{"formula": "In2TeSe", "case": "sheet", "xc": "DFT (PBEsol)", "E_f [eV per atom]": -0.36}
{"formula": "rhombohedral scandium aluminate", "sg": "R3c, No. 161", "xc": "DFT-LDA", "remark": "doubtful: it includes the strain energy of another functional's geometry", "E_f [eV per atom]": -3.62}
{"formula": "L10 NiCu", "sg": "P4/mmm", "xc": "PW91", "remark": "doubtful: it includes the strain energy of another functional's geometry", "E_f [eV per atom]": 0.07}
{"formula": "orthorhombic WMo2Si6", "sg": "C222, No. 21", "xc": "PET-OMat-S+D3(BJ) (machine-learned potential)", "E_f [eV per atom]": -0.52}
{"formula": "W2Mo2Te5Se3", "case": "2D form", "xc": "DFT (PBEsol)", "E_f [eV per atom]": -0.33}
{"formula": "orthorhombic CuPd5P2As2", "sg": "Fmm2, No. 42", "xc": "DFT (PBEsol)", "E_f [eV per atom]": -0.20}
{"formula": "HfWO5", "sg": "Pmc21", "xc": "WC", "remark": "doubtful: it includes the strain energy of another functional's geometry", "E_f [eV per atom]": -2.65}
{"formula": "orthorhombic VPd3Ni2Si3", "sg": "Amm2, No. 38", "xc": "SevenNet-l3i5 (machine-learned potential)", "E_f [eV per atom]": -0.54}
{"formula": "trigonal Sr3HfTi2O9", "sg": "P-3m1, No. 164", "xc": "WC", "remark": "doubtful: it includes the strain energy of another functional's geometry", "E_f [eV per atom]": -3.28}
{"formula": "trigonal SnGe2SSe2", "sg": "P3m1, No. 156", "xc": "WC", "remark": "doubtful: it includes the strain energy of another functional's geometry", "E_f [eV per atom]": -0.31}
{"formula": "tetragonal La4MnFe3Si4", "sg": "I-42m, No. 121", "xc": "DFT (PBEsol)", "E_f [eV per atom]": -0.59}
{"formula": "wolframite-type scandium tantalate", "sg": "P2/c, No. 13", "xc": "DFT-LDA", "E_f [eV per atom]": -3.59}